compound & symmetry & system & method & remark & result & experiment \\
\hline
Ga4C3 & R-3m & +0.8% biaxial strain in the (0001) plane & PBEsol & - & calculated smallest direct gap 1.130 eV & - \\
hydrogen & P6$_3$/mmc, no. 194 & at 2 GPa & r²SCAN+D3(BJ) & doubtful: two programs disagree under rVV10 & calculated smallest direct gap 8.250 eV & H2 (solid, P63/mmc): optical gap 10.9 eV (electronic excitation threshold at zero pressure) \\
NbNaK$_2$O$_4$ & I$\bar{4}$, no. 82 & - & HSE06 & - & calculated smallest direct gap 5.507 eV & - \\
Zn$_5$CdSSe$_5$ & Pm, no. 6 & - & HSE06 & - & calculated smallest direct gap 2.282 eV & - \\
CaNa$_2$GeCl$_6$ & R3, no. 146 & - & LDA & - & calculated smallest direct gap 3.939 eV & - \\
Ag2CdGeTe2Se2 & C2 & +1.5% biaxial strain in the (100) plane & evGW0@r²SCAN & - & calculated smallest direct gap 0.519 eV & - \\
Mg3GeN3 & R-3 & - & HSE06 & - & calculated smallest direct gap 3.333 eV; hole mass (harmonic mean over directions) 1.148 m_e & - \\
Y$_4$Si$_3$GeO$_{14}$ & Pm, no. 6 & - & PBEsol & - & calculated smallest direct gap 4.632 eV & - \\